Crystal & Symmetry & System & Theory & Result \\
\hline
rhombohedral PbCdSeTe & No. 160 & $\mathrm{V_{Pb}}^{0}$, under +3% of biaxial strain in the (0001) plane (on the ordered crystal's own axes), 28-atom cell & DFT-PBEsol & mean radial displacement of the defect's first coordination shell (positive outward) 0.131 angstrom; maximum host-atom displacement 0.221 angstrom \\
cubic CoNi$_{3}$Si$_{8}$ & No. 221 & - & DFT-PBEsol & unit-cell parameter a 5.353 angstrom \\